An N atom (bonded to 2 C and Ta; one of 3 alike) of gaseous (tert-butylimido)tris(ethylmethylamido)tantalum (Ta(NtBu)(NEtMe)3) (isolated molecule) was studied in r2SCAN+rVV10, where its d_min(N–C) equals 1.45 Å, its largest bonded N–C distance equals 1.46 Å and its d_N-Ta equals 1.99 Å.
Within r2SCAN+rVV10, an N atom (in C6H15InN; bonded to 3 C and In) of reacted (3-dimethylaminopropyl)dimethylindium (split into C6H15InN (on O) and CH3 (on In)) on clean amorphous InGaZnO4 (coverage 0.86 per nm²) (remark: one small patch, and a learned potential made the glass; other products may be lower) is found to have a d_min(N–C) of 1.47 Å, a largest bonded N–C distance of 1.48 Å, a d_N-In of 2.32 Å and a vertical distance above the highest heavy atom of the adsorbate-free surface of 0.8 Å.
Within r2SCAN+rVV10, an N atom (bonded to 3 C) of gaseous 1-dimethylamino-2-propanol (Hdmap) (isolated molecule) is found to have a d_min(N–C) of 1.45 Å and a largest bonded N–C distance of 1.46 Å.
An N atom (bonded to 2 C, and to Si of the surface) of intact adsorbed pyridine on bare NiSi(010), in the setting Pnma, whose b is the shortest axis (coverage 0.89 per nm²) was studied in r2SCAN+rVV10 (remark: the thin slab distorts; the surface is metastable, as it has a lower form), where its d_min(N–C) equals 1.34 Å, its largest bonded N–C distance equals 1.49 Å, its adsorbate–surface N–Si bond length equals 1.83 Å and its vertical distance above the highest heavy atom of the adsorbate-free surface equals 1.5 Å.
An N atom (bonded to 2 C and Al) of intact adsorbed Al(NMe2)3 on clean Si(100)-p(2×2) with buckled dimers (coverage 0.85 per nm²) was studied in r2SCAN+rVV10, where its d_min(N–C) equals 1.44 Å, its largest bonded N–C distance equals 1.45 Å, its d_N-Al equals 1.80 Å and its vertical distance above the highest heavy atom of the adsorbate-free surface equals 3.5 Å.
An N atom (bonded to 2 C and Zr) of intact adsorbed Zr(NMe2)4 on Rh(111) (clean surface) (coverage 1.01 per nm²) was studied in r2SCAN+rVV10, where its d_min(N–C) equals 1.44 Å, its largest bonded N–C distance equals 1.45 Å, its d_N-Zr equals 2.11 Å and its vertical distance above the highest heavy atom of the adsorbate-free surface equals 4.6 Å.
Within r2SCAN+rVV10, an N atom (bonded to 2 C and Si, and to Hf of the surface) of intact adsorbed trimethyl(pyrrolidino)silane on monoclinic HfO2(-111) hydroxylated to 2.3 bridged and 2.3 terminal OH groups/nm² (coverage 0.76 per nm²) is found to have a d_min(N–C) of 1.51 Å, a largest bonded N–C distance of 1.52 Å, a d_N-Si of 1.83 Å, an adsorbate–surface N–Hf bond length of 2.51 Å and a vertical distance above the highest heavy atom of the adsorbate-free surface of 1.0 Å.
Within r2SCAN+rVV10, an N atom (in C8H24N4Ta; bonded to 2 C and Ta) of the adsorbed product of the step Ta(NMe2)5 → Ta(NMe2)4* + NMe2* on Ru(0001) (clean surface) (coverage 0.99 per nm²) (remark: the product may have lower forms) is found to have a d_min(N–C) of 1.44 Å, a largest bonded N–C distance of 1.45 Å, a d_N-Ta of 2.08 Å and a vertical distance above the highest heavy atom of the adsorbate-free surface of 4.4 Å.
Within r2SCAN+rVV10, an N atom (in C6H15InN; bonded to 3 C, and to Cu of the surface) of reacted (3-dimethylaminopropyl)dimethylindium (split into C6H15InN (on Cu) and CH3 (on Cu)) on Cu(111) (clean surface) (coverage 1.14 per nm²) (remark: other products may be lower) is found to have a d_min(N–C) of 1.47 Å, a largest bonded N–C distance of 1.49 Å, an adsorbate–surface N–Cu bond length of 2.22 Å and a vertical distance above the highest heavy atom of the adsorbate-free surface of 2.5 Å.
An N atom (in C5H15N2Si; bonded to 2 C and Si; accepting an H bond from O) of the adsorbed product of the step O-H* + SiMe2(NMe2)2 → O-SiMe(NMe2)2* + CH4 on α-cristobalite SiO2(101) with 4.9 Q³ silanols/nm² (coverage 0.61 per nm²) was studied in r2SCAN+rVV10 (remark: the product may have lower forms), where its d_min(N–C) equals 1.46 Å, its largest bonded N–C distance equals 1.47 Å, its d_N-Si equals 1.75 Å, its accepted H-bond length (H···acceptor, O donor) equals 1.65 Å and its vertical distance above the highest heavy atom of the adsorbate-free surface equals 1.7 Å.
An N atom (in C10H24MoN3; bonded to 2 C and Mo) of reacted Mo(NtBu)2(NMe2)2 (split into C10H24MoN3 (on Mo) and C2H6N (on Mo)) on Mo(110) (clean surface) (coverage 0.65 per nm²) was studied in r2SCAN+rVV10 (remark: other products may be lower), where its d_min(N–C) equals 1.44 Å, its largest bonded N–C distance equals 1.45 Å, its d_N-Mo equals 1.99 Å and its vertical distance above the highest heavy atom of the adsorbate-free surface equals 3.3 Å.
Within r2SCAN+rVV10, an N atom (in C2H6N; bonded to 2 C, and to Ga of the surface) of the adsorbed product of the step SiMe3(NMe2) → SiMe3* + NMe2* on bare GaAs(110) (coverage 0.74 per nm²) (remark: the product may have lower forms) is found to have a d_min(N–C) of 1.44 Å, a largest bonded N–C distance of 1.45 Å, an adsorbate–surface N–Ga bond length of 1.87 Å and a vertical distance above the highest heavy atom of the adsorbate-free surface of 1.6 Å.
Within r2SCAN+rVV10, an N atom (in C2H6N; bonded to 2 C, and to Al of the surface) of the adsorbed product of the step Hf(NMe2)4 → Hf(NMe2)3* + NMe2* on bare AlN(10-10) (coverage 1.08 per nm²) (remark: the product may have lower forms) is found to have a d_min(N–C) of 1.44 Å, a largest bonded N–C distance of 1.47 Å, an adsorbate–surface N–Al bond length of 1.89 Å and a vertical distance above the highest heavy atom of the adsorbate-free surface of 1.9 Å.
An N atom (in C4H12N2Zr; bonded to 2 C and Zr; accepting an H bond from O; one of 2 alike) of the adsorbed product of the step O-H* + O-Zr(NMe2)3* → (O)2Zr(NMe2)2* + HNMe2 (earlier: Zr(NMe2)4 binds at O-H and loses NMe2 as HNMe2) on hydroxylated α-Al2O3 (0001) facet with bridge-bonded OH at a surface concentration of 15.3/nm² (coverage 0.73 per nm²) was studied in r2SCAN+rVV10 (remark: the product may have lower forms), where its d_min(N–C) equals 1.44 Å, its largest bonded N–C distance equals 1.45 Å, its d_N-Zr equals 2.13 Å, its accepted H-bond length (H···acceptor, O donor) equals 1.82 Å and its vertical distance above the highest heavy atom of the adsorbate-free surface equals 2.5 Å.
An N atom (bonded to 2 C) of gaseous N,N'-diisopropylacetamidine (HiPr-amd) (isolated molecule) was studied in r2SCAN+rVV10, where its d_min(N–C) equals 1.28 Å and its largest bonded N–C distance equals 1.45 Å.